DFT results

r2SCAN run on SbSe2, Te_Se defect (3-fold site) in a sheet, 1/48 substitution finished: electron affinity χ = 3.93 eV
SevenNet-0 (machine-learned potential) run on Hf3Si2 [P4/mbm], Zn substituting for Si, 1 in 12 finished: substitutional energy = 1.81 eV
r2SCAN run on Rb2ThCl2I4 [C2/m], neutral I-on-Cl antisite, 36-atom cell, from the pure elements finished: defect formation energy = 1.19 eV
r2SCAN-L run on cesium hexafluorobromate (11-20) [R-3m, #166], 14.4 Å thick film (remark: doubtful: it includes the strain energy of another functional's geometry) finished: surface energy γ = 0.12 J/m2
r2SCAN+rVV10 run on scheelite-type strontium chromate (001), 6.1 Å thick film finished: electron affinity χ = 4.36 eV
HSE12 run on bismuth telluride, atomically thin sheet finished: computed maximum bandgap in the neighbourhood of the Fermi energy = 1.843 eV, computed energy gap between occupied and unoccupied states = 1.843 eV
BEEF-vdW run on Mg9Si5 [P63/m], Zn substituting for Mg (4-fold site), 1 in 18 finished: electronic density of states near the Fermi level (within about 0.4 eV) = 0.113 states/eV per atom
r2SCAN+rVV10 run on BaLaNiBiO6 [Cm, #8], neutral Vac_O defect (site 3 of 4), 30-atom host supercell, chemical potentials taken from the elemental phases (remark: doubtful: it includes the strain energy of another functional's geometry) finished: defect formation energy = 1.02 eV
N12 run on Mo3Co3Al2 [R32, #155], Si_Al defect, 1/8 substitution (remark: doubtful: it includes the strain energy of another functional's geometry) finished: substitutional energy = -0.32 eV
PBEsol run on SrPtAl2 (11-20) [R-3m, #166], 10.8 Å thick film finished: surface energy γ = 1.23 J/m2
rVV10 run on CuNb2Se6 [C2/m, #12] (remark: without LO-TO splitting) finished: highest-frequency Γ mode without LO–TO splitting = 272 cm-1
r2SCAN+D3(BJ) run on CdBr2 [R-3m] finished: mean atomic volume = 29.0 Å^3/atom